Computed values

Crystal	Space group	Case	Method	Remark	Optical dielectric constant	lab value
diopside (CaMgSi2O6)	C2/c	-	B3LYP	-	2.74	-
triphylite (lithium ferrophosphate)	-	-	HSE06+D3	D3 may have made this false	2.94	-
rock-salt rubidium bromide	No. 225	on the r2SCAN+rVV10 structure	HSE06	on the structure from r²SCAN+rVV10	2.42	electronic permittivity 2.36 (low temperature)
Cu3CdTi4O12	Im-3	-	revPBE+D3	-	10.4	-
α-CsCl	Pm-3m	-	PBE+D3	-	2.83	electronic permittivity 2.62 (square of refractive index)
thallous chloride	No. 221	on the r2SCAN+rVV10 structure	r2SCAN+rVV10 with independent particles and HSE06's gap	-	5.23	electronic permittivity 5.1 (table mostly at 300 K)
barium gadolinium niobate double perovskite	No. 87	on the r2SCAN+rVV10 structure	HSE06	on the structure from r²SCAN+rVV10	4.28	-
celestine (SrSO4)	Pnma	-	r2SCAN+D3	-	2.70	-
tetragonal potassium azide	No. 140	-	r2SCAN+D3	-	2.51	electronic permittivity 2.3
Ba3ZnSb2O9	P63/mmc	-	r2SCAN+D3	-	3.96	-
CdCl2-type nickel diiodide	-	-	PBE+D3	-	13.3	-
clinopyroxene CaFeSi2O6	-	-	PBE0	-	2.99	-